amorphous In-Zn mixed oxide with a molar In-to-Zn ratio of 5:1, In atom (bonded to 5 O at 2.09 to 2.16 Å) (the higher in coupling of 2 such), sample 4, generated by quenching, no defect introduced by LAK on r²SCAN geometries (remark: such values missed their lab check, which had only other elements; a learned potential made the glass) -> QCC C_Q for In-115 217 MHz
gaseous Zn(C13H22N)(Et) (C13H22N has SMILES Cc1c(C)c(CCN(C)C)[c-](C)c1C), from the crystal with space group P21/c, 8 formula units per primitive cell by rev-vdW-DF2 -> permanent electric dipole moment (μ) 4.11 D, average zinc–carbon bond length 2.157 Å, average zinc–nitrogen bond length 2.348 Å
near-interface V_O, SiO2 on Si-strained Si0.5Ge0.5(001), 5.7 Å into the amorphous SiO2 from interface 1, total charge 0, reaction: Si-Si + HF → Si-F + H-Si by r²SCAN + transition-state theory with a kT/h prefactor (remark: one path at one site in one model; the reactants have a lower arrangement; not checked against measurements) -> order of magnitude, log10(k/s⁻¹), of the forward rate with zero-point vibrational energy correction at 125 °C -0.6, order of magnitude, log10(k/s⁻¹), of the forward rate with zero-point vibrational energy correction at 400 °C 5.2
reaction Ir(C2H4)2(acac)* → Ir(C2H4)(acac)* + C2H4* on Ir(211) precovered with 7.7 NH per nm², 1.82 nm² cell, acac: acetylacetonate by rev-vdW-DF2 (remark: this method missed its lab check on clean surfaces' barriers; the barrier may be far too high, as the path may not begin at the reactant's lowest pose) -> activation energy (E_a) relative to the adsorbed reactant state 0.70 eV
amorphous In-Ga-Zn-O (In:Ga:Zn = 2:1:3), Zn atom (neighbours O at 1.94, 1.95, 1.97 and 2.06 Å; nearest metal In at 3.06 Å; 2.56 Å from the defect) at an O vacancy with one H 2.1 Å away (charge 0; as H on metal; the missing O was bonded to 2 In, 1 Ga and 1 Zn; the metals nearest to the vacant site are In at 1.7 Å, In at 1.8 Å, Ga at 2.5 Å, Zn at 2.6 Å and Zn at 3.2 Å) by LAK on r²SCAN geometries (remark: not checked against measurements; a learned potential made the glass; the isotropic part lacks core polarization; this form is never the stable one in HSE06) -> ⁶⁷Zn isotropic hyperfine parameter A_iso -9.2 MHz, ⁶⁷Zn hyperfine principal value (smallest in magnitude) -7.9 MHz, principal value of A(⁶⁷Zn) with the second-largest magnitude -9.8 MHz, principal ⁶⁷Zn hyperfine coupling constant of largest magnitude -9.9 MHz
zinc-blende InP in F-43m, N substitutional on P adjacent to an O substitutional on P, charge +1, Cs symmetry, local vibrational mode: the 3rd highest of 6, shared by the defect's N and O by r2SCAN (remark: the structure may be metastable in r2SCAN) -> proportion of the vibrational mode's kinetic energy localised on the nitrogen of the defect 0.60, proportion of the vibrational mode's kinetic energy localised on the oxygen of the defect 0.32, angle between ⟨111⟩ and the displacement of the defect N atom 3 °
aqueous acid attack by H3O⁺ on cluster-modeled low-k organosilicate (Si(CH3)2(OH)-OH) with hydrolytic Si-O bond rupture, associative pathway, 3 additional explicit waters, etchant concentration 1 mol/L by PBE0-D3(BJ)/SMD//B3LYP-D4 (remark: this method missed its lab check; in ωB97M-V/SMD it lies below a neighboring minimum, so is no barrier from that side; probably too high, as the hydronium must stay beside the bond) -> free energy of TS1 (Si–O formation with H transfer) relative to the isolated reactants at 25 °C 74.6 kJ/mol, ΔG‡ of the second TS (Si–O scission with H transfer, 25 °C) measured from the separated reactants 73.3 kJ/mol
germanium (100) surface in the 2×1 reconstruction with one hydrogen atom at each end of every dimer, etch step (*Ge)2(*GeH)GeCl + HF(g) → (*Ge)2GeClF + *GeH2 (HF breaking the Ge-Ge dimer bond), periodic slab with a lateral area of 1.28 nm² by r²SCAN+rVV10 -> change in the slab's outward dipole per simulation cell on going from the unreacted surface to the saddle point 0.00 e Å, Hirshfeld charge on the reacting F atom at the transition state -0.15 e, Hirshfeld charge on the reacting H atom at the transition state 0.08 e, change in the slab's outward dipole per simulation cell from the unreacted surface to the products before desorption -0.02 e Å
reaction Pt(acac)2(g) + 19 O3(g) → Pt(s) + 6 CO2(g) + 4 CO(g) + 19 O2(g) + 7 H2O(g), acac: acetylacetonate by ωB97M-V with measured sublimation enthalpies (remark: this method missed its lab check) -> enthalpy change of the reaction at 298 K -75.43 eV
amorphous In-Ga-Zn-O (In:Ga:Zn = 1:3:6), O atom (bonded to 1 Ga and 2 Zn; to 1 In, 1 Ga and 2 Zn without the defect; 3.49 Å from the defect) at interstitial H (charge -1; as a hydroxyl; nearest metals Zn at 2.3 Å, Zn at 2.4 Å, Ga at 2.6 Å, Zn at 2.6 Å and In at 3.0 Å) by LAK on r²SCAN geometries (remark: such values missed their lab check; a learned potential made the glass; metals trap two of the electrons, and in HSE06 such forms are almost never as stable as charge +1; includes a lasting rearrangement of the glass) -> nuclear quadrupole coupling constant C_Q of ¹⁷O 4.26 MHz
silylation channel of the gas-phase ReCl5 + SiHCl3 reaction leading to Re(SiCl3)Cl4 + HCl by transition-state theory with Eckart tunneling on PW6B95-D3(BJ)//ωB97X-D3(BJ) (remark: not checked against measurements; strong spin-orbit coupling is left out) -> log10 of the high-pressure-limit rate constant (cm³ molecule⁻¹ s⁻¹) at 100 °C -30.9, log10 of the high-pressure-limit rate constant (cm³ molecule⁻¹ s⁻¹) at 200 °C -27.5, log10 of the high-pressure-limit rate constant (cm³ molecule⁻¹ s⁻¹) at 300 °C -25.2, log10 of the high-pressure-limit rate constant (cm³ molecule⁻¹ s⁻¹) at 400 °C -23.6
amorphous Ga-Zn mixed oxide with a molar Ga-to-Zn ratio of 2:1, Ga atom (bonded to 3 O and 1 H; to 4 O without the defect; 1.60 Å from the defect) at an O vacancy holding one H (charge +1; as H on metal; the missing O was bonded to 3 Ga; nearest metals Ga at 1.6 Å, Ga at 2.2 Å, Ga at 2.7 Å, Zn at 3.2 Å and Ga at 3.5 Å) by LAK on r²SCAN geometries (remark: such values missed their lab check; a learned potential made the glass) -> ⁷¹Ga C_Q 20.6 MHz